Simulation summary

HSE06 on r2SCAN geometries gives an In atom (with a share of the trapped electrons; neighbours O at 2.09, 2.18, 2.24 and 2.26 Å; nearest metal Zn at 2.82 Å; 4.88 Å from the defect) at interstitial H (charge -1; as a hydroxyl; nearest metals Ga at 2.4 Å, Ga at 2.5 Å, Zn at 2.5 Å, Ga at 2.8 Å and In at 2.8 Å) in a-InGaZnO4 cooled at a rate of 3 × 10¹² K/s (remark: such values missed their lab check, which had only other elements; a learned potential made the glass; the structure isn't a minimum in HSE06; metals trap two of the electrons, and in HSE06 such forms are almost never as stable as charge +1; includes a lasting rearrangement of the glass) a quadrupole coupling constant C_Q of ¹¹⁵In of 153 MHz and a quadrupole asymmetry parameter η of 0.74.
r²SCAN gives an In atom (bonded to 6 O; 3.84 Å from the defect) at interstitial H (charge -1; as H on metal; nearest metals Zn at 1.6 Å, Zn at 1.7 Å, In at 2.6 Å, In at 2.7 Å and In at 3.5 Å) in a-In–Ga–Zn–O with cation ratio In:Ga:Zn = 3:1:1 (remark: such values missed their lab check, which had only other elements; a learned potential made the glass; usually not the lowest form at this charge; includes a lasting rearrangement of the glass) a quadrupole coupling constant C_Q of ¹¹⁵In of 172 MHz and a quadrupole asymmetry parameter η of 0.83.